Within DFT (r2SCAN), Y5Al3 (space group P63/mcm) is found to have an Al local moment of 0.03 Bohr magnetons.
Ca₄AsS₂Br (space group I4/mmm) was studied in r2SCAN+rVV10, where its electric field gradient (EFG) Vzz at arsenic nuclei equals -4.41 ×10²¹ V/m², its asymmetry parameter η of the As EFG tensor equals 0.00, its absolute value of eQV_zz/h at the arsenic nucleus equals 33.1 MHz, its highest As NQR frequency equals 16.6 MHz, its electric field gradient (EFG) Vzz at sulfur nuclei equals 0.44 ×10²¹ V/m² and its asymmetry parameter η of the S EFG tensor equals 0.00.
Fe₃Ir intermetallic (space group P4/mmm) was studied in DFT (r2SCAN), where its mean atoms-in-molecules (AIM) charge on Fe equals 0.38 e and its mean atoms-in-molecules (AIM) charge on Ir equals -1.13 e.
BiRuO₄ (bismuth ruthenium oxide) (space group P2₁/c) was studied in hybrid DFT (HSE06), where its calculated Eg equals 1.37 eV.
CsBeUS₄ (cesium beryllium uranium sulfide) (space group P2₁/m) was studied in r2SCAN+rVV10, where its net spin moment equals 0.00 μ_B/atom.
Within DFT (r2SCAN), BaSc₂O₄ (barium scandium oxide) (space group Pnma) is found to have a mean atoms-in-molecules (AIM) charge on Ba of 1.51 e, a mean atoms-in-molecules (AIM) charge on Sc of 2.08 e and a mean atoms-in-molecules (AIM) charge on O of -1.42 e.
ScHfZr4Si4 (space group P4/m) was studied in DFT (r2SCAN), where its plasma frequency equals 2.69 eV, its rms band velocity at the Fermi level equals 2.93 ×10⁵ m/s, its bulk resistivity × electron mean free path equals 20.9 ×10⁻¹⁶ Ω m², its ħω_p,min equals 2.41 eV, its max. plasma freq. equals 3.18 eV and its resistivity × MFP along the best axis equals 15.4 ×10⁻¹⁶ Ω m².
Within DFT (r2SCAN), Rb₂Ag(CO₃)₂ (space group C2/m) is found to have a number of electrons in occupied 4p states per Rb atom of 6.0, a rubidium 4p band centre (filled states only, valence band top at zero) of -9.43 eV, a number of electrons in occupied 4d states per Ag atom of 9.5, a silver 4d band centre (filled states only, valence band top at zero) of -3.40 eV, a number of electrons in occupied 2p states per C atom of 1.4 and a carbon 2p band centre (filled states only, valence band top at zero) of -6.43 eV.
Y₆SiAs₂S₃ (space group C2/m) was studied in DFT (r2SCAN), where its mean atomic volume equals 23.1 A^3/atom.
C14H8O3 (space group C2/c) was studied in r2SCAN+rVV10, where its nearest-neighbour bond length d(C–H) equals 1.08 Å, its nearest-neighbour bond length d(C–O) equals 1.21 Å and its shortest C–C distance equals 1.39 Å.
V₃WMo intermetallic (space group C2/m) was studied in DFT (r2SCAN), where its 46 component of the elastic stiffness tensor in Voigt notation equals -32.5 GPa.
RbKTeO₃ (space group P3̄) was studied in DFT (r2SCAN), where its energy separation ΔE to the next valence band equals 0.04 eV.